parallel-stacked bilayer WS2 along the AbA BcB → AbA CaC sliding path (anion positions in capital letters, lowest atomic plane first) was studied in optB86b-vdW (remark: not checked against measurements; this method probably binds layers somewhat too strongly), where its binding energy between the layers equals 24.77 meV/Å², its sliding activation barrier E_a equals 14.55 meV per unit cell and its interlayer sliding barrier per unit area equals 1.674 meV/Å².